Within DFT (PBE), a neutral missing aluminum atom (site 2 of 2) in AlF3 (aluminium fluoride) (No. 63) (24-atom cell) is found to have a cell spin magnetic moment of 3 Bohr magnetons and a maximum atom-resolved spin moment of 0.376 Bohr magnetons.

A silicon substitutional on phosphorus (site 2 of 4) in Al3AsB2P4 (No. 160) (1 in 16) was studied in DFT (r2SCAN) (remark: doubtful: the moment doesn't fit the electron count, so bands are partly filled on this k-mesh), where its cell spin magnetic moment equals 0.556 Bohr magnetons and its maximum atom-resolved spin moment equals 0.034 Bohr magnetons.

Within HSEsol, a neutral missing vanadium atom in NbO4V (No. 44) (24-atom cell) is found to have a cell spin magnetic moment of 3 Bohr magnetons and a maximum atom-resolved spin moment of 0.751 Bohr magnetons.

Within DFT (PBE), a vanadium substitutional on molybdenum in a sheet of MoSSe (1 in 12) is found to have a cell spin magnetic moment of 1 Bohr magnetons and a maximum atom-resolved spin moment of 0.321 Bohr magnetons.

N substituting for O (next to 2 Ge and 1 Si) in GeSiO4 (Cmmm) (under -1% of biaxial strain in the (001) plane ({001} on the underlying tetragonal axes), 12.5% N) was studied in DFT (PBEsol), where its cell spin magnetic moment equals 0.991 Bohr magnetons.

A nitrogen substitutional on selenium (next to 3 Mo) in ordered W0.5Mo0.5Se2 (No. 187) (1 in 16) was studied in hybrid DFT (HSE06) (remark: doubtful), where its cell spin magnetic moment equals 0.500 Bohr magnetons and its maximum atom-resolved spin moment equals 0.095 Bohr magnetons.

Within AM05, a neutral Mn vacancy in MnO (R-3m) (28-atom cell) is found to have a cell spin magnetic moment of 3 Bohr magnetons and a maximum atom-resolved spin moment of 3.893 Bohr magnetons.

Within DFT (PBEsol), a neutral missing oxygen atom (site 3 of 4) in ordered Ba0.5Sr0.5TiO3 (No. 6) (30-atom cell) (remark: doubtful: the moment doesn't fit the electron count, so bands are partly filled on this k-mesh) is found to have a cell spin magnetic moment of 0.824 Bohr magnetons and a maximum atom-resolved spin moment of 0.067 Bohr magnetons.

Within BLYP+D3, a neutral missing nitrogen atom (site 1 of 8) in ordered Sn0.5Ge1.5SiN4 (No. 6) (28-atom cell) (remark: doubtful) is found to have a cell spin magnetic moment of 0.197 Bohr magnetons and a maximum atom-resolved spin moment of 0.044 Bohr magnetons.

A neutral missing bromine atom in B1 rubidium bromide (32-atom cell) was studied in DFT (PBE) (remark: doubtful: the moment doesn't fit the electron count, so bands are partly filled on this k-mesh), where its cell spin magnetic moment equals 0.750 Bohr magnetons and its maximum atom-resolved spin moment equals 0.098 Bohr magnetons.

Within r2SCAN+rVV10, an iron substitutional on tungsten in 2H-tungsten diselenide (under +4.5% of biaxial strain in the (0001) plane, 25% Fe) is found to have a cell spin magnetic moment of 2.094 Bohr magnetons and a maximum atom-resolved spin moment of 2.550 Bohr magnetons.

Within DFT (PBE), a neutral missing chlorine atom (site 4 of 6) in Cl6CuLi5 (No. 156) (36-atom cell) is found to have a cell spin magnetic moment of 1 Bohr magnetons and a maximum atom-resolved spin moment of 0.104 Bohr magnetons.

A tellurium substitutional on bromine in CdI2-type magnesium bromide (under -0.5% of biaxial strain in the (0001) plane, 1 in 18) was studied in PBE+D3, where its cell spin magnetic moment equals 1 Bohr magnetons and its maximum atom-resolved spin moment equals 0.397 Bohr magnetons.

A phosphorus substitutional on oxygen in Li8OS3 (No. 221) (1 in 4) was studied in DFT (r2SCAN), where its cell spin magnetic moment equals 1 Bohr magnetons and its maximum atom-resolved spin moment equals 0.303 Bohr magnetons.

Al substituting for Sn in alpha-SnSe (Pnma) (12.5% Al) was studied in rev-vdW-DF2, where its cell spin magnetic moment equals 1 Bohr magnetons and its maximum atom-resolved spin moment equals 0.142 Bohr magnetons.

A sulfur substitutional on nitrogen (site 2 of 2) in BN (boron nitride) (No. 187) (1 in 18) was studied in mBJ, where its cell spin magnetic moment equals 1 Bohr magnetons and its maximum atom-resolved spin moment equals 0.093 Bohr magnetons.